Simulation summary

3-hexyne adsorbed on Si(100)-(2×1), with one Cl on each dimer atom, coverage 0.85 per nm², reacted: C6H10Cl (with Cl from the surface, on Si)
functional: ωB97M-V//r²SCAN+rVV10
remark: not checked against measurements; other products may be lower
energy change on reactive adsorption of the gas-phase molecule (negative if exothermic): -0.57 eV

trifluoroacetylacetone (enol) adsorbed on α-cristobalite SiO2(101) with 2.4 OSiMe3 and 2.4 OH per nm², coverage 0.61 per nm², reacted: C6H8O2F3 (with CH3 from the surface, on Si), 1 O-H bond opened and 1 O-H bond formed
functional: rev-vdW-DF2//r²SCAN+rVV10
remark: not checked against measurements; one of several forms of this termination; other products may be lower
energy change on reactive adsorption of the gas-phase molecule (negative if exothermic): -1.36 eV